DFT results

| Compound | Space group | Case | Functional | Remark | Result |
|---|---|---|---|---|---|
| ordered ZnSe0.25S0.75 | P-43m | point defect Vac_{S} | r2SCAN with HSE06 band edges | - | (0/2+) defect level above the top of the valence band 1.56 eV; (0/2+) defect level below the bottom of the conduction band 1.46 eV; (1-/0) defect level above the top of the valence band 2.53 eV; (1-/0) defect level below the bottom of the conduction band 0.50 eV; (2-/1-) defect level above the top of the valence band 2.55 eV; (2-/1-) defect level below the bottom of the conduction band 0.48 eV |
| Bi4Ta2O11 | P-1 | Cl on O's site, site 2i at 0.09 0.61 0.12 | HSE06 | - | (1-/1+) defect level above the top of the valence band 3.06 eV; (1-/1+) defect level below the bottom of the conduction band 1.00 eV |
| AgAsMgO4 | I-4 | point defect N_{O} | r2SCAN with HSE06 band edges | further charges may be stable | (1-/0) defect level above the top of the valence band 2.33 eV; (1-/0) defect level below the bottom of the conduction band 1.19 eV |
| monoclinic zirconium oxide | P21/c | Nb_{Zr}–N_{O} pair | HSE06 | - | (0/3+) defect level above the top of the valence band 1.53 eV; (0/3+) defect level below the bottom of the conduction band 3.68 eV; (1-/0) defect level above the top of the valence band 4.24 eV; (1-/0) defect level below the bottom of the conduction band 0.97 eV; (2-/1-) defect level above the top of the valence band 4.79 eV; (2-/1-) defect level below the bottom of the conduction band 0.41 eV |
| BaGeO3 (barium metagermanate) | P212121 | point defect Al_{Ge} | r2SCAN with HSE06 band edges | - | (0/1+) defect level above the top of the valence band 0.86 eV; (0/1+) defect level below the bottom of the conduction band 4.63 eV; (1-/0) defect level above the top of the valence band 1.66 eV; (1-/0) defect level below the bottom of the conduction band 3.83 eV |
| C14H13N5O5 | P-1 | point defect Vac_{O}, Wyckoff site 2i, x = 0.38, y = 0.73, z = 0.93 | HSE06 | - | (0/1+) defect level above the top of the valence band 0.02 eV; (0/1+) defect level below the bottom of the conduction band 2.55 eV |
| BrHK2O | P21/m | point defect Vac_{O} | DD-RSH-CAM | further charges may be stable | (0/2+) defect level above the top of the valence band 3.51 eV; (0/2+) defect level below the bottom of the conduction band 4.21 eV |
| AsInTeZn | R3m | point defect F_{Te} | HSE06 | - | (0/1+) defect level above the top of the valence band 1.01 eV; (0/1+) defect level below the bottom of the conduction band 0.00 eV |
| KNb3O8 (potassium triniobate) | Cmcm | point defect Mo_{Nb}, frac. coords [0, 0.37, 0.06], Wyckoff symbol 8f | HSE06 | - | (0/1+) defect level above the top of the valence band 2.99 eV; (0/1+) defect level below the bottom of the conduction band 1.13 eV |
| N3ScW | P21/m | point defect Sc_{W} | HSE06 | further charges may be stable | (2+/3+) defect level above the top of the valence band 0.67 eV; (2+/3+) defect level below the bottom of the conduction band 1.91 eV; (1+/2+) defect level above the top of the valence band 1.41 eV; (1+/2+) defect level below the bottom of the conduction band 1.18 eV; (1-/1+) defect level above the top of the valence band 1.67 eV; (1-/1+) defect level below the bottom of the conduction band 0.92 eV |
| CaGa2O4 (monocalcium gallate) | Pna21 | point defect Vac_{Ga}, site 4a: 0.15 0.24 0.35 | r2SCAN with HSE06 band edges | further charges may be stable | (2+/3+) defect level above the top of the valence band 0.46 eV; (2+/3+) defect level below the bottom of the conduction band 4.41 eV; (1+/2+) defect level above the top of the valence band 1.08 eV; (1+/2+) defect level below the bottom of the conduction band 3.79 eV; (1-/1+) defect level above the top of the valence band 2.33 eV; (1-/1+) defect level below the bottom of the conduction band 2.54 eV |
| 4H-carborundum | P63mc | point defect C_{i} | r2SCAN with HSE06 band edges | - | (2-/1-) defect level above the top of the valence band 2.84 eV; (2-/1-) defect level below the bottom of the conduction band 0.30 eV |